Simulation summary

rhombohedral BaRh$_2$Zn (R-3m) by r²SCAN+SOC -> density of states within about 0.4 eV of the Fermi level 0.681 states/eV per atom
Hf3Pd2Al3 (P-62m) by DFT (r2SCAN) -> density of states within about 0.4 eV of the Fermi level 0.517 states/eV per atom
tetragonal PdAu$_6$ (P4/mmm), neutral palladium self-interstitial (Pd$_{\mathrm{i}}$), periodic cell with 28 atoms by HISS -> density of states within about 0.4 eV of the Fermi level 0.220 states/eV per atom
HfCuSn (P4/nmm) by DFT (PBEsol) -> density of states within about 0.4 eV of the Fermi level 0.417 states/eV per atom
tetragonal La$_2$Au$_4$InGa$_3$ (P-4m2), neutral vacant gold site (Va$_{\mathrm{Au}}$) (site 3 of 3), periodic cell with 30 atoms by DFT (PBEsol) -> density of states within about 0.4 eV of the Fermi level 0.571 states/eV per atom
orthorhombic Ba$_2$Au$_3$Ge (Pmm2), palladium replacing gold (Pd$_{\mathrm{Au}}$) (next to 3 Au), 4.17% Pd doping by r²SCAN+SOC -> density of states within about 0.4 eV of the Fermi level 0.494 states/eV per atom
cubic TaW$_2$Mo (F-43m), neutral antisite molybdenum on the tungsten sublattice (Mo$_{\mathrm{W}}$) (next to 4 Mo and 4 W), periodic cell with 32 atoms by hybrid DFT (HSE06) -> density of states within about 0.4 eV of the Fermi level 0.375 states/eV per atom
orthorhombic MoP$_2$ (Cmc2$_1$), indium replacing molybdenum (In$_{\mathrm{Mo}}$), 12.5% In doping by DFT (r2SCAN) -> density of states within about 0.4 eV of the Fermi level 0.245 states/eV per atom
monoclinic Hf$_3$CuGa$_3$ (C2/m) by hybrid DFT (HSE06) -> density of states within about 0.4 eV of the Fermi level 0.441 states/eV per atom
Nb10Ge7 (P-31m), neutral H interstitial, 34-atom cell by DFT (r2SCAN) -> density of states within about 0.4 eV of the Fermi level 0.478 states/eV per atom
Ti8Al2CN5 (P-3m1), O substituting for N (site 3 of 3), 5% O by DFT (PBEsol) -> density of states within about 0.4 eV of the Fermi level 0.348 states/eV per atom
orthorhombic V$_3$Co$_5$ (Cmmm), neutral vacant cobalt site (Va$_{\mathrm{Co}}$) (site 1 of 3), periodic cell with 32 atoms by DFT (r2SCAN) -> density of states within about 0.4 eV of the Fermi level 0.930 states/eV per atom, spin polarisation near the Fermi level 6.93 %, net spin moment of the cell 8.593 μB, largest spin moment on one atom 1.174 μB